HfTiMo2N4 [P2/m]
functional: PET-MAD-S 1.6 (machine-learned potential)
heat of formation: -1.11 eV atom⁻¹

KBrCl₂ [R-3m, no. 166]
functional: vdW-DF2
heat of formation: -1.28 eV atom⁻¹

GaCaGeH [P3m1, no. 156]
functional: SevenNet-l3i5 (machine-learned potential)
heat of formation: -0.42 eV atom⁻¹

Mg2SiGeAs4 [I-4]
functional: MACE-MPA-0 (machine-learned potential)
heat of formation: -0.29 eV atom⁻¹

La-Cu-Ni compound La₆Cu₃Ni [Amm2, no. 38]
functional: GGA-PBEsol
heat of formation: -0.08 eV atom⁻¹

Ti₂RuMoN₄ (titanium ruthenium molybdenum nitride) [P-6m2, no. 187]
functional: OFR2
heat of formation: -0.91 eV atom⁻¹

TiNb₂Ta₂N₅ (titanium niobium tantalum nitride) [P3m1, no. 156]
functional: r²SCAN
heat of formation: -1.39 eV atom⁻¹

InMnVCl₆ (indium manganese vanadium chloride) [P312, no. 149]
functional: GGA-PBEsol
heat of formation: -1.11 eV atom⁻¹

La2Pd3NiAl2 [P3m1]
functional: OFR2
remark: doubtful: it includes the strain energy of another functional's geometry
heat of formation: -0.77 eV atom⁻¹

Ca-La-Pd-Au compound CaLaPdAu [Amm2, no. 38]
functional: MACE-MPA-0 (machine-learned potential)
heat of formation: -0.82 eV atom⁻¹

CaInGe (calcium indium germanide) [C2/m, no. 12]
functional: SevenNet-0 (machine-learned potential)
heat of formation: -0.46 eV atom⁻¹

In₂Cu₂Co₂TiZr [P-4m2, no. 115]
functional: LDA
remark: doubtful: it includes the strain energy of another functional's geometry
heat of formation: -0.23 eV atom⁻¹

Co₃N (cobalt nitride) [P-6m2, no. 187]
functional: PET-OMat-S (machine-learned potential)
heat of formation: 0.13 eV atom⁻¹
experiment: Co3N (P6322): formation enthalpy = 0.0218 eV/atom (298 K)

Ni₂PtSe₆ (nickel platinum selenide) [R-3, no. 148]
functional: r²SCAN+D3(BJ)
heat of formation: -0.37 eV atom⁻¹

CuGeNO [Pmmn, no. 59]
functional: RPA@r²SCAN
heat of formation: -0.32 eV atom⁻¹

Ca₄Cs₄SbPAs₂ [I4mm, no. 107]
functional: PET-MAD-S 1.6 (machine-learned potential)
heat of formation: -1.03 eV atom⁻¹

Cs2WO4 [I-42m]
functional: r²SCAN
heat of formation: -2.31 eV atom⁻¹

In-Sn compound InSn₂ [C2/m, no. 12]
functional: r²SCAN+D3(BJ)-ATM
heat of formation: 0.13 eV atom⁻¹

CaHgF₄ (calcium mercury fluoride) [P4/mmm, no. 123], SL with (m, n) = (1, 1)
functional: LDA
heat of formation: -2.91 eV atom⁻¹

CuAu-ordered InCuTe₂ [P-4m2, no. 115]
functional: HSE
remark: doubtful: it includes the strain energy of another functional's geometry
heat of formation: -0.42 eV atom⁻¹
experiment: InCuTe2 (I-42d): formation enthalpy = -107.1 kJ/mol

Cu₃SrS₃O [Pm, no. 6]
functional: r²SCAN
heat of formation: -0.77 eV atom⁻¹

Co-In compound CoIn₂ [I4/mcm, no. 140]
functional: SevenNet-0 (machine-learned potential)
heat of formation: -0.01 eV atom⁻¹

NaAlPb₂O₆ (sodium aluminum lead oxide) [R3, no. 146]
functional: MACE-MPA-0 (machine-learned potential)
heat of formation: -1.64 eV atom⁻¹

Sn₂GeSiO₈ [Cmm2, no. 35]
functional: r²SCAN
heat of formation: -2.03 eV atom⁻¹